Within HSE06 on r²SCAN geometries, a Zn atom (bonded to 4 O at 1.91 to 2.25 Å) in amorphous InGaZnO4 (cooled at 270 K/ps) (defect-free, quenched sample 7) (remark: such values missed their lab check; a learned potential made the glass) is found to have a ⁶⁷Zn quadrupole coupling constant (C_Q) of -29.1 MHz.
A Zn atom (bonded to 4 O; 3.27 Å from the defect) at interstitial H (charge -1; as H on metal; nearest metals In at 1.9 Å, In at 2.0 Å, In at 2.2 Å, In at 3.2 Å and Zn at 3.3 Å) in amorphous In-Zn-O with In:Zn = 5:1 was studied in HSE06 on r²SCAN geometries (remark: such values missed their lab check; a learned potential made the glass; usually not the lowest form at this charge), where its ⁶⁷Zn quadrupole coupling constant (C_Q) equals -16.3 MHz.
A Zn atom (bonded to 4 O; 3.02 Å from the defect) at an O vacancy (charge 0; the missing O was bonded to 4 Zn; nearest metals Zn at 1.7 Å, Zn at 1.9 Å, Zn at 2.1 Å, Zn at 2.8 Å and Zn at 2.9 Å) in amorphous In-Zn-O with In:Zn = 1:5 was studied in r2SCAN (remark: such values missed their lab check; a learned potential made the glass; it may ionize in a larger cell), where its ⁶⁷Zn quadrupole coupling constant (C_Q) equals 12.2 MHz and its quadrupole asymmetry parameter η equals 0.71.
A Zn atom (bonded to 4 O at 1.90 to 2.06 Å) in amorphous multicomponent oxide with In, Ga and Zn cations in a mole ratio of 2:1:3 (melt-quench model no. 2, without defects) was studied in r²SCAN with semicore states (remark: such values missed their lab check; a learned potential made the glass), where its ⁶⁷Zn quadrupole coupling constant (C_Q) equals -23.6 MHz.
Within r2SCAN, a Zn atom (bonded to 4 O; 3.51 Å from the defect) at an O vacancy (charge +2; the missing O was bonded to 2 In and 2 Ga; nearest metals Ga at 2.3 Å, In at 2.3 Å, Ga at 2.6 Å, In at 2.6 Å and In at 3.4 Å) in amorphous In-Ga-Zn oxide (In:Ga:Zn = 4:2:3) (remark: such values missed their lab check; a learned potential made the glass) is found to have a ⁶⁷Zn quadrupole coupling constant (C_Q) of -20.9 MHz and a quadrupole asymmetry parameter η of 0.45.
A Zn atom (bonded to 4 O at 1.93 to 1.99 Å) in amorphous multicomponent oxide with In, Ga and Zn cations in a mole ratio of 1:3:6 (melt-quench model no. 2, without defects) was studied in r²SCAN with semicore states (remark: such values missed their lab check; a learned potential made the glass), where its ⁶⁷Zn quadrupole coupling constant (C_Q) equals 17.7 MHz.
Within r2SCAN, a Zn atom (bonded to 4 O; 2.76 Å from the defect) at an O vacancy holding one H (charge +1; as H on metal; the missing O was bonded to 1 In, 1 Ga and 2 Zn; nearest metals Ga at 1.8 Å, Zn at 2.0 Å, In at 2.1 Å, Zn at 2.7 Å and Zn at 3.0 Å) in amorphous multicomponent oxide with In, Ga and Zn cations in a mole ratio of 5:1:6 (remark: such values missed their lab check; a learned potential made the glass) is found to have a ⁶⁷Zn quadrupole coupling constant (C_Q) of 25.5 MHz and a quadrupole asymmetry parameter η of 0.64.
Within r2SCAN, a Zn atom (bonded to 4 O; 3.65 Å from the defect) at an O vacancy holding one H (charge +1; as H on metal; the missing O was bonded to 2 Ga and 2 Zn; nearest metals Zn at 1.8 Å, Zn at 2.0 Å, Ga at 2.5 Å, Zn at 3.0 Å and Ga at 3.0 Å) in amorphous Ga-Zn oxide (Ga:Zn = 1:1) (remark: such values missed their lab check; a learned potential made the glass) is found to have a ⁶⁷Zn quadrupole coupling constant (C_Q) of -20.5 MHz and a quadrupole asymmetry parameter η of 0.51.